Simulation summary

| Formula | Symmetry | System | Functional | Remark | Result |
|---|---|---|---|---|---|
| FeLiP | P4/nmm | neutral Fe_Li defect, simulation box of 24 atoms | GGA-PBE | - | D(E) averaged from about 0.4 eV below to about 0.4 eV above E_F 0.612 states/eV per atom; spin polarization near E_F -31.95 %; net spin magnetization integrated over the cell 4.354 Bohr magnetons; maximum site-projected spin moment 2.827 Bohr magnetons |
| tantalum ditelluride | P63/mmc | Se_Te defect, 1 out of 16 | r2SCAN+rVV10 | doubtful: the cells may differ in a second way, such as a distortion that only some of them made, so their differences needn't come from the stated change | D(E) averaged from about 0.4 eV below to about 0.4 eV above E_F 0.552 states/eV per atom |
| ZrHf3SeS3Te4 | Cm | - | LDA | - | D(E) averaged from about 0.4 eV below to about 0.4 eV above E_F 0.220 states/eV per atom |
| 2H-TaSe2 | P63/mmc | - | r²SCAN | doubtful | D(E) averaged from about 0.4 eV below to about 0.4 eV above E_F 0.623 states/eV per atom |
| B2 thorium monoarsenide | - | - | r2SCAN+D4 | - | D(E) averaged from about 0.4 eV below to about 0.4 eV above E_F 0.690 states/eV per atom |
| Fe8WMo2Ti | P3m1 | - | r²SCAN | - | D(E) averaged from about 0.4 eV below to about 0.4 eV above E_F 1.327 states/eV per atom |
| InCa2 | Pnma | - | WC | - | D(E) averaged from about 0.4 eV below to about 0.4 eV above E_F 0.765 states/eV per atom |
| ZrHfN2 | P-3m1 | Ti_Hf defect, 1 out of 8 | rev-vdW-DF2 | - | D(E) averaged from about 0.4 eV below to about 0.4 eV above E_F 0.275 states/eV per atom |
| epsilon-ditungsten carbide | - | S_C defect (site 1 of 2), 1 out of 9 | AM05 | - | D(E) averaged from about 0.4 eV below to about 0.4 eV above E_F 0.468 states/eV per atom |
| Mo2Nb2S5Se3 | P3m1 | - | r2SCAN+rVV10 | doubtful | D(E) averaged from about 0.4 eV below to about 0.4 eV above E_F 0.359 states/eV per atom |
| orthorhombic nickel germanide (010) | Pnma | d_slab = 6.9 Å | GGA-PBE | - | D(E) averaged from about 0.4 eV below to about 0.4 eV above E_F 0.550 states/eV per atom |
| yttrium monoselenide | I4/mmm | neutral v_Y defect, (001)-oriented, in-plane biaxial strain of -2%, supercell size 32 atoms | LDA | - | D(E) averaged from about 0.4 eV below to about 0.4 eV above E_F 0.414 states/eV per atom |
| Nb3S4 | P63/m | Cl_S defect (6-fold site), 1 out of 16 | GFN1-xTB (tight binding) | - | D(E) averaged from about 0.4 eV below to about 0.4 eV above E_F 0.719 states/eV per atom |
| InAlMg4B12 | Immm | - | LDA | - | D(E) averaged from about 0.4 eV below to about 0.4 eV above E_F 0.166 states/eV per atom |
| rock-salt tin monophosphide | Fm-3m | Ni_P defect, 1 out of 16 | GGA-PBE | - | D(E) averaged from about 0.4 eV below to about 0.4 eV above E_F 0.334 states/eV per atom |
| ditantalum silicide | I4/mcm | - | r²SCAN | - | D(E) averaged from about 0.4 eV below to about 0.4 eV above E_F 0.538 states/eV per atom |
| Al7Cu2Ru5 | P4/mmm | - | GGA-PBE | - | D(E) averaged from about 0.4 eV below to about 0.4 eV above E_F 0.477 states/eV per atom |
| NbTi2CN2 | P3m1 | - | LAK | - | D(E) averaged from about 0.4 eV below to about 0.4 eV above E_F 0.383 states/eV per atom |
| L12 Co3Nb | Pm-3m | neutral Co_Nb defect, simulation box of 32 atoms | GGA-PBE | doubtful | D(E) averaged from about 0.4 eV below to about 0.4 eV above E_F 0.973 states/eV per atom; spin polarization near E_F -37.31 % |
| In2CaSi2 | P4mm | Pb_In defect (site 1 of 2), x_Pb = 12.5% | GGA-PBEsol | - | D(E) averaged from about 0.4 eV below to about 0.4 eV above E_F 0.215 states/eV per atom |
| Ni3PdSi4 | Pm | - | r²SCAN | - | D(E) averaged from about 0.4 eV below to about 0.4 eV above E_F 0.265 states/eV per atom |
| AlCu3 | P21/m | Zn_Al defect, x_Zn = 12.5% | r²SCAN | - | D(E) averaged from about 0.4 eV below to about 0.4 eV above E_F 0.269 states/eV per atom |
| IrAg | P4/mmm | - | r²SCAN | - | D(E) averaged from about 0.4 eV below to about 0.4 eV above E_F 0.934 states/eV per atom; spin polarization near E_F -30.98 %; maximum site-projected spin moment 0.919 Bohr magnetons |
| epsilon-FeSi-type nickel monosilicide | - | - | GGA-PBE | - | D(E) averaged from about 0.4 eV below to about 0.4 eV above E_F 0.355 states/eV per atom |